{"compound": "CaCu3Al2", "space_group": "Cmmm", "method": "r²SCAN", "bulk modulus B [GPa]": 94}
{"compound": "C2H9N4NaO3S", "space_group": "P-1", "method": "r²SCAN+rVV10", "hole effective mass mh* at 8° to the [101] axis [mₑ]": 2.5, "hole effective mass mh* at 16° to the [10−1] axis [mₑ]": 18}